Crystal & Space group & Case & Method & Result \\
\hline
clean (10-10) surface of AlN & - & F atom (bonded to C, and to Al of the surface) of intact adsorbed octafluorocyclobutane, θ = 1.08 nm⁻² & r²SCAN+rVV10 & F–C bond length 1.38 Å; bond length between adsorbate F and surface Al 2.15 Å; z − z(top heavy atom of the adsorbate-free surface) 1.9 Å \\
4H-silicon carbide & P63mc & Mg at the Si position paired with F at an interstitial site, 4H structure, net charge 0, Cs-symmetric geometry & PBEsol at r²SCAN's lattice & F–C bond length at the defect 1.443 Å; Mg–F bond length at the defect 1.788 Å \\